MnCoP2 (space group No. 123), at 6 GPa by HSE => elastic Debye temperature θD 584.5 K
LaNi2TaO6 (space group No. 146) by HSE => elastic Debye temperature θD 420.9 K
Cd3Mg2STe4 (space group No. 8) by HSE => elastic Debye temperature θD 186.0 K
GaInAl2N4 (space group C2/m) by r²SCAN => elastic Debye temperature θD 764.9 K
NiCuAl2 (space group No. 123) by GGA-PBEsol => elastic Debye temperature θD 495.4 K
NaAuI6 (space group No. 2) by r²SCAN => elastic Debye temperature θD 81.56 K
Sc6Ni2Ru3 (space group No. 71) by r²SCAN => elastic Debye temperature θD 357.5 K
SrPtCuZn (space group No. 160) by GGA-PBEsol => elastic Debye temperature θD 224.3 K
WC-type TaC by HSE => elastic Debye temperature θD 482.5 K; vs expt.: TaC (Fm-3m): Debye temperature = 616 K (calorimetric, per gram-atom basis, average or preferred value, low-temperature heat capacity)
MgAc2O4 (space group No. 139) by N12 => elastic Debye temperature θD 408.6 K
TaCoIrAl5 (space group No. 25) by r²SCAN => elastic Debye temperature θD 445.1 K
CsBiS2 (space group R3m) by r²SCAN => elastic Debye temperature θD 208.2 K